Computed values

the P-4m2 phase of InAlP2 with magnesium substituted for 6.25% of its aluminum atoms (6.8×10²⁰ dopants per cm³) (ordered alloy, neutral dopants in a periodic supercell, undoped r2SCAN lattice parameters, without SOC) was studied in LAK on r²SCAN geometries (remark: not checked against measurements), where its number of free holes per dopant equals 1.

hydrogen interstitial in a-Ga2O3 (structure 8, 180 atoms per cell) was studied in HSE06 (relaxed in HSE06) + transition-state theory with r²SCAN prefactors (remark: a learned potential made the glass; the activation energy is too high, to judge by measurements), where its log10 of the defect's diffusivity in cm²/s (at 100 °C, Fermi level at the conduction band minimum, with trapping at charge -1) equals -17.8, its log10 of the defect's diffusivity in cm²/s (at 200 °C, Fermi level at the conduction band minimum, with trapping at charge -1) equals -14.3, its log10 of the defect's diffusivity in cm²/s (at 300 °C, Fermi level at the conduction band minimum, with trapping at charge -1) equals -12.2 and its log10 of the defect's diffusivity in cm²/s (at 400 °C, Fermi level at the conduction band minimum, with trapping at charge -1) equals -10.7.

Within r²SCAN on r²SCAN+rVV10 geometries, an F atom (bonded to Cl, and to Mg of the surface; one of 2 alike) of intact adsorbed ClF3 on bare MgO(100) (coverage 0.71 per nm²) (remark: at best metastable, as a reacted form is lower) is found to have a Bader charge of F (ground state) of -0.56 e.

The Sc–Si complex (Sc_Hf–Si_Hf) in o-hafnium oxide [Pca2_1, no. 29] (charge 0, spin 1/2, about C1 symmetry, nucleus: O with 3 Hf at 2.01 to 2.22 Å, 2.77 Å from the atom with the most spin) was studied in hybrid DFT (HSE06) (remark: a lower, rearranged state exists; the electron may be partly the host's own), where its principal ¹⁷O hyperfine value (smallest in size) equals -1.13 MHz, its principal ¹⁷O hyperfine value (middle in size) equals -1.25 MHz, its principal ¹⁷O hyperfine value (largest in size) equals -17.9 MHz and its core-polarization part of the isotropic ¹⁷O hyperfine coupling equals 4.50 MHz.